DFT results

## ordered InP0.75Sb0.25 [Amm2]
GFN1-xTB (tight binding) results
volume: 28.2 Å³ per atom

## Rb5Cl4I [P4/mmm], at 1 GPa
PBE results
volume: 36.6 Å³ per atom

## Ag1 Al3 Sn1 [Cm], P = 10 GPa
rSCAN results
volume: 16.8 Å³ per atom

## B4 Ga1 N3 P2 [R3m]
GFN1-xTB (tight binding) results
volume: 9.7 Å³ per atom

## Al1 Co1 Ni1 [P3m1], (10-10) biaxial strain, ε = -2.25%
MACE-MPA-0 (machine-learned potential) results
volume: 11.6 Å³ per atom

## Se8 Sn7 Zn1 [Cm]
rev-vdW-DF2 results
volume: 26.9 Å³ per atom

## C2 Ga1 V1 [P3m1], uniaxially strained by +4.5% along [0001]
SevenNet-l3i5 (machine-learned potential) results
volume: 12.0 Å³ per atom

## Mo2S3Se [P3m1]
vdW-DF-cx results
volume: 18.3 Å³ per atom